Calculated properties

CoNi<sub>3</sub>Cu<sub>4</sub> (space group Cmm2) by HISS → calculated band gap 0.00 eV